DFT results

WNb2O8 (space group Cm) / DFT-HSE06 / calculated band-gap energy: 3.1 eV
InGaZnO4 (indium gallium zinc oxide) (space group R3m), (11-20)-plane biaxial strain: -3%, cell clamped out of plane / DFT-HSE06 / calculated band-gap energy: 3.2 eV; vs expt.: unstrained InGaZnO4 (R-3m): band gap 3.5 eV (single crystal)